a-InGaZnO4 model prepared by cooling at 3 K/ps, O atom (bonded to 2 In and 1 Ga; 3.52 Å from the defect) at interstitial H (charge +1; as a hydroxyl; nearest metals Zn at 2.6 Å, Ga at 2.6 Å, Zn at 2.7 Å, In at 2.8 Å and In at 3.2 Å) | r²SCAN (remark: such values missed their lab check; a learned potential made the glass; includes a lasting rearrangement of the glass) | nuclear quadrupole coupling constant C_Q of ¹⁷O 4.58 MHz | electric-field-gradient (EFG) asymmetry η 0.60